{"formula": "model Ru native oxide: disordered RuO₂ overlayer on Ru(0001), 3.8 OH per nm²", "case": "reaction H2 → H* + H*, surface cell area 1.57 nm²", "xc": "RPBE//r2SCAN+rVV10", "remark": "r2SCAN+rVV10 missed its lab check on barriers; its electronic state is in doubt; one patch of a glass that a learned potential made", "ETS − EIS, with the adsorbed state as initial state (IS) [eV]": 0.09, "apparent activation energy relative to the separated reactants [eV]": 0.28}
{"formula": "(101) surface of α-cristobalite SiO₂ with a single-silanol density of 4.9 nm⁻²", "case": "Hf atom (in C7H11HfN; bonded to N and 5 C, and to 2 O of the surface) of the adsorbed product of the step O-Hf(C5H5)(NMe2)2* + H → O-Hf(C5H5)(NMe2)* + HNMe2 (earlier: HfCp(NMe2)3 binds at O-H and loses NMe2 as HNMe2), surface coverage 0.61 nm⁻²", "xc": "r2SCAN+rVV10", "remark": "the product may have lower forms", "Hf–N bond length [Å]": 2.15, "shortest Hf–C bond length [Å]": 2.37, "Hf-C bond length (max) [Å]": 2.53, "minimum Hf–O bond distance to the substrate [Å]": 1.98, "distance from Hf to the farthest surface O atom bonded to it [Å]": 2.38, "Δz above the uppermost heavy atom of the adsorbate-free surface [Å]": 1.2}
{"formula": "wurtzite AlN with 50% Ga on the cation sublattice", "case": "relaxed lattice parameters and positions (zero stress), one Al₂₄Ga₂₄N₄₈ SQS, no configurational averaging", "xc": "PBEsol", "low-frequency dielectric constant for E ⊥ c, clamped cell": 9.13, "static dielectric tensor component ε33 at fixed strain": 10.34}
{"formula": "O-site N in amorphous In-Ga mixed oxide ([In]:[Ga] = 2:1)", "case": "in place of an O atom that was bonded to two Ga (1.87, 1.89 Å) and two In (2.41, 2.47 Å)", "xc": "r2SCAN", "remark": "a learned potential made the glass; not checked against measurements, and a related check on crystals missed; a single hole may be bound too weakly; one site in one model; a lower form of another sort isn't counted", "correlation energy U [eV]": 0.06}
{"formula": "gas-phase dissociative electron attachment e⁻ + HNiPr2 → NHiPr + iPr⁻", "case": "parent molecule: diisopropylamine", "xc": "CCSD(T)//ωB97X-D3(BJ)", "remark": "not checked against measurements", "Eth (thermochemical, 0 K) [eV]": 3.69}
{"formula": "HfSiO4", "sg": "I41/amd", "case": "F on O's site, charge +1, atom: Hf with 7 O at 2.03 to 2.29 Å and 1 F at 2.28 Å, 2.3 Å from the defect", "xc": "HSE06 ΔSCF on r2SCAN geometries", "remark": "such values missed their lab check, which had only other elements; the frozen core may make Hf's shifts 10 to 20% too large", "Hf 4f core-level binding energy shift from the defect-free crystal [eV]": 0.60}
{"formula": "gaseous BiPhCl2", "xc": "PBE0-D3(BJ)", "distance from the central Bi to the ligand C atom [Å]": 2.223, "distance from the central Bi to the ligand Cl atom [Å]": 2.444, "q(Bi) of the central atom, IAO [e]": 1.02, "net Bader charge on the Bi center [e]": 1.38}
{"formula": "anatase titanium dioxide", "sg": "I4₁/amd", "case": "In in an interstitial position, in the lowest-energy configuration along its migration path", "xc": "r2SCAN", "remark": "not checked against measurements", "minimum principal component of the elastic dipole tensor, charge state +3, Fermi level at the valence band maximum (positive for expansion) [eV]": 25.8, "intermediate principal value of the elastic dipole tensor (positive = expansive) for charge state +3, Fermi level at the VBM [eV]": 35.6, "P1 in the +3 charge state for EF = Ev (elastic dipole principal values ordered P1 ≥ P2 ≥ P3, positive for dilatation of the crystal) [eV]": 36.5}
{"formula": "Si(100)-(2×1) with two H per dimer, one on each dimer atom", "case": "tricarbonyl(cycloheptatriene)molybdenum adsorbed, surface cell area 1.18 nm²", "xc": "HSE06-D3(BJ)//r2SCAN+rVV10", "remark": "not checked against measurements", "energy of molecular adsorption, with negative values meaning bound [eV]": -0.68}
{"formula": "SiCl2I2 adsorbed on Ni/Si-terminated NiSi(111)", "xc": "optB88-vdW//rev-vdW-DF2", "remark": "the same calculation in rev-vdW-DF2 missed its lab check on binding energies", "adsorption free energy in the harmonic approximation at 200 °C and 10 Pa [eV]": 0.56, "adsorption free energy in the harmonic approximation at 300 °C and 10 Pa [eV]": 0.83, "adsorption free energy in the harmonic approximation at 400 °C and 10 Pa [eV]": 1.09}
{"formula": "the reaction CH3N(CH2)CH2O* → CH3N(CH2)CH2* + O* on Cu(111)", "xc": "rev-vdW-DF2", "remark": "not checked against measurements", "energy change of the surface reaction, each species adsorbed on its own [eV]": 0.57}
{"formula": "polar orthorhombic (Pca21) HfO2 with Dy on 6.25% of the cation sites and compensating vacancies on 1.56% of the O sites", "case": "stress-free, one quasi-random Hf30Dy2O63 cell", "xc": "LDA", "orientationally averaged static dielectric constant, clamped cell": 21.2, "static dielectric constant along the long a axis at fixed strain": 18.9, "clamped static relative permittivity along b": 23.0, "polar-axis (c) static dielectric constant, strain-clamped": 21.9}
{"formula": "the gas-phase dissociation IrF(NH2) → Ir(NH2) + F", "xc": "r2SCAN-D4//ωB97X-D3(BJ)", "remark": "not checked against measurements; a ground state's spin is unsure", "bond dissociation energy at 0 K [eV]": 4.92}
{"formula": "gaseous OsOF4", "case": "name: tetrafluorooxoosmium", "xc": "ωB97X-D3(BJ)", "energy of zero-point vibrations [eV]": 0.359, "lowest harmonic frequency [cm-1]": 91, "highest harmonic vibrational frequency [cm-1]": 1184}
{"formula": "gaseous TaCl4(OMe)", "case": "name: tetrachloro(methoxo)tantalum", "xc": "ωB97X-D3(BJ)", "center-to-ligand d_min(Ta–Cl) [Å]": 2.281, "max. central atom-ligand distance d(Ta-Cl) [Å]": 2.335, "r(Ta-O) [Å]": 1.844, "min ∠Cl-Ta-Cl [deg]": 87, "largest Cl–Ta–Cl bond angle [deg]": 122, "smallest angle subtended at tantalum by its chlorine and oxygen neighbours [deg]": 86}
{"formula": "wurtzite zinc oxide", "sg": "P6₃mc", "case": "migration of the Li interstitial, path: the lowest for long-range travel along one line, charge +1", "xc": "HSE06", "remark": "a rival form or path lies close; not checked against measurements", "ΔP_min, lowest principal value of the transition-state elastic dipole tensor less the orientational average of the ground-state one (P > 0 for expansion) [eV]": -1.5, "intermediate principal component of the activation elastic dipole, saddle point minus orientation-averaged ground state (positive if it expands the crystal) [eV]": 2.0, "max. principal value of the migration dipole tensor, transition state minus orientational average of the ground state (> 0 for expansion) [eV]": 2.0}